Computed values

Within r²SCAN, the B_Ga-V_N associate in gallium nitride (GaN) (charge +3, Cs symmetry, local vibrational mode: the 4th highest of 9) (remark: may lie within the host's longitudinal optical band) is found to have an isotope shift of the harmonic wavenumber (¹⁰B in place of ¹¹B at the defect's B) of 23.8 cm-1.

Within r²SCAN, the Ge_In-N_O associate in cubic indium(III) oxide (charge +3, C1 symmetry, local vibrational mode: the 2nd highest of 2, mainly a stretch of Ge-N) (remark: its lab check passed, but had no case like this) is found to have an isotope shift of the harmonic wavenumber (¹⁵N in place of ¹⁴N at the defect's N) of -17.7 cm-1.

Si on In's site in zinc-blende InP (F-43m) (charge +1, Td symmetry, local vibrational mode: the highest of 2 found about its light atoms, 3-fold degenerate) was studied in r²SCAN (remark: further local modes may be missing), where its isotope shift of the harmonic wavenumber (³⁰Si in place of ²⁸Si at the defect's Si) equals -8.1 cm-1.

Al on Y's site next to Hf on Y's site in cubic Y2O3 (Ia-3) (charge -1, C1 symmetry, local vibrational mode: the highest of 2 found about its light atoms, mainly a stretch of O-Al) was studied in r²SCAN (remark: its lab check passed, but had no case like this), where its isotope shift of the harmonic wavenumber (¹⁸O in place of ¹⁶O at an O 1.76 Å from the defect's Al) equals -23.8 cm-1.

The In_Sn-N_O associate in tetragonal tin monoxide (charge 0, Cs symmetry, local vibrational mode: the highest of 2) was studied in r²SCAN (remark: its lab check passed, but had no case like this), where its isotope shift of the harmonic wavenumber (¹⁵N in place of ¹⁴N at the defect's N) equals -14.5 cm-1.

Within r²SCAN, the C_S-Mo_W associate in 2H-tungsten disulfide (2H polytype, at the measured lattice, charge 0, Cs symmetry, local vibrational mode: the highest of 5) is found to have an isotope shift of the harmonic wavenumber (¹³C in place of ¹²C at the defect's C) of -25.1 cm-1.

Within r²SCAN, the Li_Mg-N_O associate in magnesium oxide (MgO) (charge +3, Cs symmetry, local vibrational mode: the highest of 3) (remark: its lab check passed, but had no case like this) is found to have an isotope shift of the harmonic wavenumber (¹⁵N in place of ¹⁴N at the defect's N) of -20.1 cm-1.

A vacancy of Al next to interstitial H in theta-Al2O3 (C2/m) (charge -2, Cs symmetry, local vibrational mode: the only one, mainly a stretch of O-H) was studied in r²SCAN, where its isotope shift of the harmonic wavenumber (D in place of the defect's H) equals -1002.3 cm-1, its harmonic H/D wavenumber ratio (D in place of the defect's H) equals 1.374 and its isotope shift of the harmonic wavenumber (¹⁸O in place of ¹⁶O at an O 0.97 Å from the defect's H) equals -11.7 cm-1.

The Be_Si-O_i associate in 4H-silicon carbide (4H polytype, charge 0, Cs symmetry, local vibrational mode: the highest of 2, shared by the defect's Be and O) was studied in r²SCAN, where its isotope shift of the harmonic wavenumber (¹⁸O in place of ¹⁶O at the defect's O) equals -19.4 cm-1 and its isotope shift of the harmonic wavenumber (¹³C in place of ¹²C at a C 1.71 Å from the defect's Be) equals -0.9 cm-1.

The Mg_Ga-N_As associate in gallium arsenide (GaAs) (charge -1, C3v symmetry, local vibrational mode: the 2nd highest of 3, mainly a stretch of Mg-N) was studied in r²SCAN, where its isotope shift of the harmonic wavenumber (¹⁵N in place of ¹⁴N at the defect's N) equals -13.5 cm-1 and its isotope shift of the harmonic wavenumber (²⁶Mg in place of ²⁴Mg at the defect's Mg) equals -2.5 cm-1.

The Li_Al-Si_Al associate in aluminum nitride (AlN) (charge 0, C1 symmetry, local vibrational mode: the highest of 2, mainly a stretch of N-Si) was studied in r²SCAN (remark: may lie within the host's longitudinal optical band), where its isotope shift of the harmonic wavenumber (³⁰Si in place of ²⁸Si at the defect's Si) equals -5.7 cm-1.

The Al_Ge-H_i associate in rutile germania (charge 0, C1 symmetry, local vibrational mode: the 3rd highest of 4, a bend or wag of H across its bond to O) was studied in r²SCAN (remark: may lie within the host's longitudinal optical band), where its isotope shift of the harmonic wavenumber (¹⁸O in place of ¹⁶O at an O 0.98 Å from the defect's H) equals -4.5 cm-1.

The N_O-P_Si associate in zircon (ZrSiO4) (charge 0, Cs symmetry, local vibrational mode: the highest of 2, mainly a stretch of P-N) was studied in r²SCAN (remark: its lab check passed, but had no case like this), where its isotope shift of the harmonic wavenumber (¹⁵N in place of ¹⁴N at the defect's N) equals -24.6 cm-1.

Within r²SCAN, the C_O-Hf_Zr associate in monoclinic zirconium dioxide (P2_1/c) (charge +4, at a 3-fold site of O, C1 symmetry, local vibrational mode: the 2nd highest of 3, an asymmetric O-C-O stretch) (remark: its lab check passed, but had no case like this; the structure may be metastable in r2SCAN) is found to have an isotope shift of the harmonic wavenumber (¹³C in place of ¹²C at the defect's C) of -30.2 cm-1 and an isotope shift of the harmonic wavenumber (¹⁸O in place of ¹⁶O at an O 1.32 Å from the defect's C) of -16.8 cm-1.

The N_O-Si_Hf associate in polar orthorhombic hafnia (Pca2_1) (charge +1, at a 3-fold site of O, C1 symmetry, local vibrational mode: the highest of 3, shared by the defect's N and Si) was studied in r²SCAN (remark: its lab check passed, but had no case like this), where its isotope shift of the harmonic wavenumber (³⁰Si in place of ²⁸Si at the defect's Si) equals -11.5 cm-1, its isotope shift of the harmonic wavenumber (¹⁵N in place of ¹⁴N at the defect's N) equals -11.7 cm-1 and its isotope shift of the harmonic wavenumber (¹⁸O in place of ¹⁶O at an O 1.67 Å from the defect's Si) equals -3.8 cm-1.

Within r²SCAN, the Si_Hf-Si_Hf associate in zircon-type hafnium silicate (charge +3, C1 symmetry, local vibrational mode: the highest of 4 found about its light atoms, in a phonon gap) (remark: its lab check passed, but had no case like this; further local modes may be missing) is found to have an isotope shift of the harmonic wavenumber (³⁰Si in place of ²⁸Si at both of the defect's Si) of -4.6 cm-1.

The Mg_Al-H_i associate in rhombohedral LAO (charge 0, C1 symmetry, local vibrational mode: the 3rd highest of 4, a bend or wag of H across its bond to O) was studied in r²SCAN (remark: may depend on the cell's size and k-points), where its isotope shift of the harmonic wavenumber (D in place of the defect's H) equals -324.6 cm-1 and its harmonic H/D wavenumber ratio (D in place of the defect's H) equals 1.387.

The S_As-H_i associate in CuAu-I ordered As2GaIn (P-4m2) (In and Ga in alternate (001) planes (the real alloy is mostly random), charge 0, Cs symmetry, local vibrational mode: the highest of 5, mainly a stretch of Ga-H) was studied in r²SCAN, where its isotope shift of the harmonic wavenumber (D in place of the defect's H) equals -491.1 cm-1 and its harmonic H/D wavenumber ratio (D in place of the defect's H) equals 1.406.

The Si_Sb-V_Sb associate in gallium antimonide (GaSb) (charge 0, C1 symmetry, local vibrational mode: the 3rd highest of 3) was studied in r²SCAN, where its isotope shift of the harmonic wavenumber (³⁰Si in place of ²⁸Si at the defect's Si) equals -8.1 cm-1.

The Cl_O-H_i associate in cuprite copper(I) oxide (charge -2, C1 symmetry, local vibrational mode: the highest of 3, mainly a stretch of Cu-H) was studied in r²SCAN (remark: the structure may be metastable in r2SCAN), where its isotope shift of the harmonic wavenumber (D in place of the defect's H) equals -466.3 cm-1 and its harmonic H/D wavenumber ratio (D in place of the defect's H) equals 1.406.

The Ag_Zn-Li_i associate in zinc oxide (ZnO) (charge +1, Cs symmetry, local vibrational mode: the 2nd highest of 5) was studied in r²SCAN (remark: its lab check passed, but had no case like this; may lie within the host's longitudinal optical band), where its isotope shift of the harmonic wavenumber (⁶Li in place of ⁷Li at the defect's Li) equals 9.4 cm-1.

The N_S-N_S associate in 2H-molybdenum disulphide (P6_3/mmc) (2H polytype, at the measured lattice, charge 0, D3h symmetry, local vibrational mode: the 3rd highest of 4, 2-fold degenerate) was studied in r²SCAN (remark: the structure may be metastable in r2SCAN), where its isotope shift of the harmonic wavenumber (¹⁵N in place of ¹⁴N at both of the defect's N) equals -21.4 cm-1.